SiO$_{2}$ (amorphous, surface OH: 4.1 nm⁻²), band of the twist of CH2 bonded to two C (mixed with the twist of CH2 bonded to C and Si; one mode per cell) at the reacting site before the step O-H* + O-Si(nPr)Cl2* → (O)2Si(nPr)Cl* + HCl (earlier: Si(nPr)Cl3 binds at O-H and loses Cl as HCl), 1.5 nm² supercell / PBEsol (remark: not checked against measurements; one small patch, and a learned potential made the glass; rough, from few k-points) / integrated IR absorption intensity per cell, summed over both in-plane polarisations: 0.6 km/mol